DFT results

MgSe2Zn (Pmn21, no. 31), H_i center, growth conditions giving the lowest defect formation energy / r²SCAN+rVV10 with HSE06 band edges / E_form (E_F at midgap) 2.08 eV
β-B4CaO7, Ca_i center, growth conditions giving the lowest defect formation energy / r²SCAN with HSE06 band edges (remark: further charges may be stable) / E_form (E_F at midgap) 8.01 eV